Calculated properties

1. amorphous phase of In-Ga-Zn-O with 2:3:1 cation stoichiometry, O atom (bonded to 1 In, 2 Ga and 1 Zn at 1.85 to 2.22 Å), defect-free, quenched sample 7: HSE06 on r2SCAN geometries (remark: such values missed their lab check; a learned potential made the glass) ¹⁷O quadrupolar coupling constant C_Q 2.52 MHz
2. amorphous gallium-zinc oxide (1:1 Ga:Zn), O atom (bonded to 1 Ga and 3 Zn; 2.60 Å from the defect) at an O vacancy (charge 0; the missing O was bonded to 1 Ga and 3 Zn; nearest metals Zn at 1.4 Å, Zn at 1.8 Å, Zn at 2.1 Å, Ga at 2.2 Å and Ga at 3.5 Å): HSE06 on r2SCAN geometries (remark: such values missed their lab check; a learned potential made the glass; the sign means little, as η is near 1) ¹⁷O quadrupolar coupling constant C_Q 2.53 MHz
3. amorphous phase of In-Ga-Zn-O with 4:1:1 cation stoichiometry, O atom (bonded to 2 In and 1 Ga; 2.85 Å from the defect) at an O vacancy holding two H (charge 0; as two H on metals; the missing O was bonded to 3 In and 1 Zn; nearest metals In at 2.2 Å, Zn at 2.2 Å, In at 2.3 Å, In at 2.5 Å and Ga at 3.2 Å): HSE06 on r2SCAN geometries (remark: such values missed their lab check; a learned potential made the glass) ¹⁷O quadrupolar coupling constant C_Q 4.09 MHz
4. amorphous gallium-zinc oxide (5:1 Ga:Zn), O atom (bonded to 3 Ga; 2.91 Å from the defect) at interstitial H (charge -1; as a hydroxyl; nearest metals Ga at 2.4 Å, Ga at 2.5 Å, Ga at 2.8 Å, Ga at 3.0 Å and Ga at 3.2 Å): LAK on r2SCAN geometries (remark: such values missed their lab check; a learned potential made the glass; metals trap two of the electrons; includes a lasting rearrangement of the glass) ¹⁷O quadrupolar coupling constant C_Q 5.06 MHz
5. amorphous gallium-zinc oxide (2:1 Ga:Zn), O atom (bonded to 2 Ga and 1 Zn at 1.81 to 1.95 Å), defect-free, quenched sample 6: HSE06 on r2SCAN geometries (remark: such values missed their lab check; a learned potential made the glass) ¹⁷O quadrupolar coupling constant C_Q 5.62 MHz
6. amorphous In-Ga oxide (In:Ga = 2:1), O atom (bonded to 2 In and 1 Ga at 1.88 to 2.13 Å), defect-free, quenched sample 6: DFT (r2SCAN) (remark: such values missed their lab check; a learned potential made the glass) ¹⁷O quadrupolar coupling constant C_Q 3.78 MHz, EFG asymmetry parameter η 0.65
7. amorphous indium-gallium oxide (1:5 In:Ga), O atom (bonded to 1 In and 2 Ga; to 2 In and 2 Ga without the defect; 3.29 Å from the defect) at interstitial H (charge -1; as a hydroxyl; nearest metals Ga at 2.3 Å, Ga at 2.7 Å, Ga at 2.7 Å, Ga at 2.7 Å and In at 2.8 Å): LAK on r2SCAN geometries (remark: such values missed their lab check; a learned potential made the glass; metals trap two of the electrons, and in HSE06 such forms are almost never as stable as charge +1; includes a lasting rearrangement of the glass) ¹⁷O quadrupolar coupling constant C_Q 2.61 MHz
8. amorphous In-Ga oxide (In:Ga = 1:2), O atom (bonded to 1 In and 2 Ga at 1.80 to 2.39 Å), defect-free, quenched sample 6: HSE06 on r2SCAN geometries (remark: such values missed their lab check; a learned potential made the glass) ¹⁷O quadrupolar coupling constant C_Q 5.19 MHz